[B2GP-PLYP-D3(BJ)//ωB97X-D3(BJ)] gaseous IrO2Cl, name: chlorodioxoiridium (remark: not checked against measurements): vertical electron affinity = 1.81 eV, adiabatic electron affinity EA_ad = 2.38 eV, VDE of the anion = 3.36 eV
[CCSD(T)//ωB97X-D3(BJ)] gaseous NbI, name: niobium monoiodide (remark: not checked against measurements; probably a little low, as the bonds to iodine come out too short): vertical electron affinity = 1.14 eV
[ωB97M-V//ωB97X-D3(BJ)] gaseous CoH(CO), name: carbonylhydridocobalt (remark: not checked against measurements; spin-contaminated): vertical electron affinity = 0.74 eV
[B2GP-PLYP-D3(BJ)//ωB97X-D3(BJ)] gaseous Mo(CO)4(OH2), name: aquatetracarbonylmolybdenum (remark: not checked against measurements; an electronic state is unsure): vertical electron affinity = 0.76 eV
[CCSD(T)//ωB97X-D3(BJ)] gaseous BiI, name: bismuth monoiodide (remark: not checked against measurements; probably a little low, as the bonds to iodine come out too short): vertical electron affinity = 1.52 eV
[ωB97M-V//ωB97X-D3(BJ)] gaseous Ni(OMe)2, name: dimethoxonickel (remark: not checked against measurements): vertical electron affinity = 1.12 eV, adiabatic electron affinity EA_ad = 1.55 eV, VDE of the anion = 1.83 eV
[B2GP-PLYP-D3(BJ)//ωB97X-D3(BJ)] gaseous RuCl2(NH2), name: amidodichlororuthenium (remark: not checked against measurements): vertical electron affinity = 1.66 eV, adiabatic electron affinity EA_ad = 2.44 eV, VDE of the anion = 2.85 eV
[PBE0-D3(BJ)//ωB97X-D3(BJ)] gaseous GeOI, name: iodooxogermanium (remark: not checked against measurements; probably a little low, as the bonds to iodine come out too short): vertical electron affinity = 2.94 eV, VDE of the anion = 3.57 eV